Computed values

phenol adsorbed on bare Co(0001), not dissociated, surface concentration 1.19E14 cm-2 / r2SCAN+rVV10 / shortest C-Co bond length between adsorbate and surface 2.01 Å / maximum change in C–C bond length upon adsorption 0.061 Å / largest change in O-H bond length on adsorption 0.014 Å / largest change in C-H bond length on adsorption 0.012 Å